{"compound": "Ca3Mo2O7", "space_group": "Cc, no. 9", "method": "r2SCAN+U", "net magnetization per magnetic atom after relaxation of the spin directions [μB]": 0.00}
{"compound": "YCrO3", "space_group": "Pnma, no. 62", "method": "r2SCAN meta-GGA", "net magnetization per magnetic atom after relaxation of the spin directions [μB]": 0.00}
{"compound": "RbNa2FeO3", "space_group": "Pnma, no. 62", "method": "r2SCAN+U", "net magnetization per magnetic atom after relaxation of the spin directions [μB]": 0.00}
{"compound": "perovskite CaMoO3", "method": "r2SCAN+U", "net magnetization per magnetic atom after relaxation of the spin directions [μB]": 0.00}
{"compound": "beta-Fe2O3", "method": "r2SCAN+U", "net magnetization per magnetic atom after relaxation of the spin directions [μB]": 0.00}
{"compound": "MgFeGe2O6", "space_group": "C2/c, no. 15", "method": "r2SCAN+U", "net magnetization per magnetic atom after relaxation of the spin directions [μB]": 0.00}
{"compound": "FeO", "space_group": "C2/c", "method": "r2SCAN+U", "net magnetization per magnetic atom after relaxation of the spin directions [μB]": 0.00}
{"compound": "MnGeO3", "space_group": "Pnma", "method": "r2SCAN meta-GGA", "net magnetization per magnetic atom after relaxation of the spin directions [μB]": 0.00}